- triclinic C16H12Cd3N2O16 (space group P-1, No. 2): r²SCAN+rVV10 computed bandgap 2.9 eV
- C6H4N4O2Zn (space group P212121): r²SCAN+rVV10 occupation n_3d per Zn atom 9.9, occupied Zn 3d band centre relative to the VBM -4.55 eV, occupation n_2p per C atom 2.6, occupied C 2p band centre relative to the VBM -5.11 eV, occupation n_2p per O atom 4.8, occupied O 2p band centre relative to the VBM -3.09 eV
- monoclinic Sr2Ir3Zn2 (space group C2/m, No. 12): r2SCAN ρλ along the worst axis 62.4 ×10⁻¹⁶ Ω m²
- tetragonal SbAs2P (space group P4mm, No. 99): r2SCAN CIELAB lightness L* 90, a* (CIELAB colour) 0.00, colour coordinate b* 2, colour coordinate C* (CIELAB) 2
- tetragonal TiRuRhSb (space group I-4m2, No. 119): r2SCAN N(E_F) 0.19 per eV per atom
- parakeldyshite (Na2ZrSi2O7): r2SCAN main component V_zz of the EFG tensor at Zr 4.10 ×10²¹ V/m², η of the EFG at Zr 0.98, Zr quadrupolar coupling magnitude 17.5 MHz, highest ν_NQR(Zr) 4.63 MHz
- orthorhombic LaFeZr2N4 (space group Cmcm, No. 63): HSE06 computed bandgap 0.0 eV
- trigonal DyAl2Si2 (space group P-3m1, No. 164): r2SCAN Dy 5d projected DOS at the Fermi level (states/eV per Dy atom) 0.68, Al 3p projected DOS at the Fermi level (states/eV per Al atom) 0.13, Si 3p projected DOS at the Fermi level (states/eV per Si atom) 0.10
- monoclinic C4S6 (space group P2_1/c, No. 14): r²SCAN+rVV10 average electron effective mass 2.20 mₑ
- Lu2Mo3O12 (space group C2/c): r2SCAN elastic stiffness C46 -1.0 GPa
- trigonal CaTiSeO6 (space group P-31c, No. 163): r2SCAN V/N 12 Å³/atom
- orthorhombic YCuGa2 (space group Cmcm, No. 63): r2SCAN average Bader charge of Y 1.70 e, average Bader charge of Cu -0.75 e, average Bader charge of Ga -0.48 e
- monoclinic MgSnF4 (space group C2, No. 5): r²SCAN with spin–orbit coupling spin splitting of the valence band 0.00 meV, spin-orbit-induced spin splitting in the conduction band 24 meV
- monoclinic Sc6Ge2BiSe3 (space group C2/m, No. 12): r2SCAN elastic stiffness C11 156 GPa, elastic stiffness C12 35.1 GPa, elastic stiffness C13 35.0 GPa, elastic stiffness C22 138 GPa, elastic stiffness C23 57.6 GPa, elastic stiffness C33 137 GPa
- orthorhombic Mg5CuAu6 (space group Immm, No. 71): r2SCAN ⟨ε_2^inter⟩ (800–2500 nm) 32
- tetragonal ScCu5Zn2 (space group P4/mmm, No. 123): r2SCAN interband contribution to ε_2 at 0.5 eV 58, interband contribution to ε_2 at 0.75 eV 35, interband contribution to ε_2 at 1 eV 30, interband contribution to ε_2 at 1.25 eV 26, interband contribution to ε_2 at 1.5 eV 16, interband contribution to ε_2 at 2 eV 8.9
- orthorhombic IrGa2Sn (space group Cmcm, No. 63): r2SCAN average Bader charge of Ir -1.35 e, average Bader charge of Ga 0.31 e, average Bader charge of Sn 0.73 e
- rhombohedral Ba2CaB6O12 (space group R-3, No. 148): r2SCAN energy above the hull (EAH) 0.0 meV per atom, cohesive energy E_c 6.60 eV/atom, ρ 3.63 g cm⁻³
- hexagonal BaCuP (space group P6_3/mmc, No. 194): r2SCAN G 40.6 GPa, Young's modulus of elasticity 100 GPa, Poisson's ratio 0.24, ρ 5.50 g cm⁻³, bulk modulus B 63.5 GPa, universal anisotropy index A^U 0.07
- tetragonal HfTi2Sn (space group P4/mmm, No. 123), Sn-119 Mossbauer data: r2SCAN Sn isomer shift relative to CaSnO3 or SnO2 1.46 mm/s, ΔE_Q(Sn) -0.18 mm/s, main component V_zz of the EFG tensor at Sn 2.18 ×10²¹ V/m², η of the EFG at Sn 0.00
- orthorhombic RbCuHfTe2Se (space group Cmcm, No. 63): r²SCAN+rVV10 formation energy per atom -1.0 eV/atom
- cubic CaPt4Au (space group F-43m, No. 216): r2SCAN average Bader charge of Ca 1.46 e, average Bader charge of Pt -0.34 e, average Bader charge of Au -0.08 e
- orthorhombic Na2BaPbSb2 (space group Pmc2_1, No. 26): r²SCAN+rVV10 nearest-neighbour bond length d(Pb–Sb) 3.05 Å, nearest-neighbour bond length d(Na–Sb) 3.10 Å, nearest-neighbour bond length d(Ba–Sb) 3.52 Å
- orthorhombic Eu3InP3 (space group Pnma, No. 62): r²SCAN+rVV10 main component V_zz of the EFG tensor at In -2.89 ×10²¹ V/m², η of the EFG at In 0.38, In quadrupolar coupling magnitude 54.0 MHz, highest ν_NQR(In) 8.89 MHz
- NaBe2F5 (space group C2): r²SCAN shifted to the HSE06 gap refractive index n (λ → ∞) 1.30, high-frequency dielectric constant 1.70, refractive index at 589 nm 1.31, static electronic birefringence 0.007, birefringence at 589 nm 0.007, ν_d 130
- T2-phase Ta5GeB2: r2SCAN computed band gap including spin-orbit coupling 0.00 eV
- YScRh (space group Pnma): r2SCAN interband contribution to ε_2 at 3 eV 15, interband contribution to ε_2 at 5 eV 7.0
- triclinic C7H9BrClNO4 (space group P-1, No. 2): r²SCAN+rVV10 average electron effective mass 4.90 mₑ
- CuAl (space group Cm): r2SCAN interband contribution to ε_2 at 0.5 eV 59, interband contribution to ε_2 at 0.75 eV 53, interband contribution to ε_2 at 1 eV 41, interband contribution to ε_2 at 1.25 eV 48, interband contribution to ε_2 at 1.5 eV 50, interband contribution to ε_2 at 2 eV 41
- monoclinic Zr4Nb2C3Sb3 (space group C2/c, No. 15): r2SCAN occupation n_4d per Zr atom 3.0, occupation n_4d per Nb atom 4.1, niobium 4d band centre (filled states only, Fermi level at zero) -2.92 eV, occupation n_2p per C atom 3.3, carbon 2p band centre (filled states only, Fermi level at zero) -3.64 eV, occupation n_5s per Sb atom 1.5
- tetragonal NaBiCu2O4 (space group P4/nmm, No. 129): r²SCAN+U occupation n_6s per Bi atom 1.6, occupied Bi 6s band centre relative to the VBM -8.70 eV, occupation n_6p per Bi atom 1.6, occupied Bi 6p band centre relative to the VBM -3.42 eV, occupation n_3d per Cu atom 9.2, occupied Cu 3d band centre relative to the VBM -3.91 eV
- Ba2ZnNbO6 (space group Fm-3m): r2SCAN average atomic basin volume of barium from Bader analysis 21.3 Å3, average atomic basin volume of zinc from Bader analysis 8.4 Å3, average atomic basin volume of niobium from Bader analysis 8.8 Å3, average atomic basin volume of oxygen from Bader analysis 12.7 Å3